DFT results

MnNi₅ [Amm2, no. 38]
functional: DFT-r2SCAN
V/N: 11.0 Å³/atom